DFT results

Calculations on Sn2Si3C2Ge3 (R3m) with SevenNet-l3i5 (machine-learned potential) (remark: doubtful: it relaxed to a cell whose proportions differ from the given one's by over 8%) yield a wavenumber of the lowest-lying optical phonon at the Brillouin zone centre (negative if imaginary) of 25.09 1/cm.